Simulation summary

With r2SCAN+rVV10, we obtain for one Kr atom in ZrSiO4 in non-crystalline form (at one cell's bottleneck, in a ring of 5 Zr, 4 Si and 9 O atoms, centred 1.84 Å from the nearest atom of the undisturbed glass, closest contact Kr to O 2.63 Å) (remark: a learned potential made the glass; bonds of the glass change) a distance covered in the barrier-crossing hop of 4.6 Å, a maximum net displacement of a glass atom in the jump over the barrier of 0.3 Å, an Em of that single hop from its higher-energy site (coarser settings) of 1.31 eV and a saddle-point energy of that single hop relative to its lower-energy endpoint (lower-precision settings) of 1.52 eV.